Computed values

Within transition-state theory on HSE06-D3(BJ)//r2SCAN+rVV10 with a ωB97M-V cluster correction, the reaction O-Cu(dmap)* + H2O → O-Cu(OH)* + Hdmap (co-reactant's ligand exchange; following O-H* + Cu(dmap)2 → O-Cu(dmap)* + Hdmap; the grafted Cu is bonded to one O and one OH of the surface; dmap = 1-dimethylamino-2-propoxo) on α-cristobalite SiO2(101) with 4.9 single Si-OH groups per nm² (1.63 nm² cell) (remark: r2SCAN+rVV10 missed its lab check on barriers; the products lie above the transition state; the reference surface relaxed to a lower form) is found to have a log10 k_ads→TS (k in s⁻¹) at 300 °C of 4.6 and a log10 k_ads→TS (k in s⁻¹) at 400 °C of 5.9.